Ag1 Au4 Cu1 Sn6 (space group R3) by DFT (r2SCAN) (remark: doubtful: the cell and its end members may not have kept one structure) -> enthalpy of mixing ΔH_mix from the R3̄ end members Au₅CuSn₆ and Ag₅CuSn₆ -0.730 meV/atom
Ag3 Au2 Cu1 Sn6 (space group R3̄) by PET-OMAD-S (machine-learned potential) (remark: doubtful: the cell and its end members may not have kept one structure) -> enthalpy of mixing ΔH_mix from the R3̄ end members Au₅CuSn₆ and Ag₅CuSn₆ -15.16 meV/atom